Calculated properties

LAK run on PbIn4Sr3 (space group Cmcm), r2SCAN structure, axes a < b < c finished: ballistic conductance per unit area across the (111) plane = 0.122 ×10¹⁵ S/m²
LAK run on Pb2Pd3As (space group Cmc2_1), r2SCAN structure, axes c < b < a finished: ballistic conductance per unit area across the (001) plane = 0.320 ×10¹⁵ S/m², ballistic conductance per unit area across the (100) plane = 0.290 ×10¹⁵ S/m², ballistic conductance per unit area across the (010) plane = 0.300 ×10¹⁵ S/m², ballistic conductance per unit area across the (110) plane = 0.313 ×10¹⁵ S/m², ballistic conductance per unit area across the (101) plane = 0.316 ×10¹⁵ S/m², ballistic conductance per unit area across the (011) plane = 0.321 ×10¹⁵ S/m²